First-principles data

Within r2SCAN, the (100) surface of YZnSbO (P4/nmm) (8.1 Å film) is found to have an average nearest-neighbor distance of 2.375 angstrom, a film thickness measured between the outermost atomic centers of 6.609 angstrom and a closest atom–atom distance of 2.098 angstrom.
A (100) slab of Ca1 Cl2 I2 Rb2 (No. 139) (13.3 Å film) was studied in HSE06, where its average nearest-neighbor distance equals 3.066 angstrom, its film thickness measured between the outermost atomic centers equals 10.86 angstrom and its closest atom–atom distance equals 2.656 angstrom.
The (110) surface of TiPdZn2 (F-43m) (4.3 Å film) was studied in r2SCAN, where its average nearest-neighbor distance equals 2.633 angstrom, its film thickness measured between the outermost atomic centers equals 3.013 angstrom and its closest atom–atom distance equals 2.562 angstrom.
A (10-10) slab of In1 Pd1 Ti1 (No. 189) (17.6 Å film) was studied in PBEsol, where its average nearest-neighbor distance equals 2.723 angstrom, its film thickness measured between the outermost atomic centers equals 16.34 angstrom and its closest atom–atom distance equals 2.665 angstrom.